r2SCAN+rVV10 run on unbroken Al-O bond near the interface between amorphous Al2O3 and a single MoS2 layer, 2.1 Å into the amorphous Al2O3 from interface 1, total charge 0, reaction: among the atoms of Al-O + HF, a step that breaks Al-O, Al-O, Al-O and O-H and forms Al-O, Al-O and O-H (remark: one path at one site in one model; a more direct path may be much lower; may include a change elsewhere in the stack; not checked against measurements) finished: Ea (forward) = 0.47 eV, Ea,rev = 0.77 eV
r2SCAN-D4/SMD//B3LYP-D4 with no outer waters and a literature proton hydration energy run on reaction [Sc(NO3)(H2O)5]²⁺ ⇌ [Sc(NO3)(OH)(H2O)4]⁺ + H⁺ in aqueous solution, ligand, in any protonation state: nitrate (remark: the same calculation in ωB97M-V/SMD missed its lab check; the method's mean absolute error on like measurements is 4.0 log units) finished: pKa (25 °C) = 0.3
PBEsol on r2SCAN geometries run on Nb2N [P-31m], Hf migration by the vacancy mechanism, on Nb's site, paired with a vacancy of Nb (remark: not checked against measurements; activation energies built on it missed their lab check) finished: Em in the (001) plane = 3.20 eV, upper limit on the migration energy for diffusion in all three dimensions = 3.74 eV, E_saddle,max (solute hops) − E_min (solute–vacancy pair) = 3.00 eV
HSE06-D3(BJ)//r2SCAN+rVV10 run on clean Si(001)-2×1, with its top layer of Ge, neutral N atom on Si's site, 2.36 nm² cell (remark: r2SCAN+rVV10 missed its lab check; includes a rearrangement of the surface) finished: segregation energy to the 3rd atomic layer from the 9th, between the dimer rows (negative = energetically favored) = 0.01 eV, segregation energy from the ninth to the fourth atomic layer (between the dimer rows), negative if favourable = -0.02 eV, ΔE(9→4) under a dimer row, negative when favorable = -1.06 eV, segregation energy to the 6th atomic layer from the 9th (negative = energetically favored) = -0.04 eV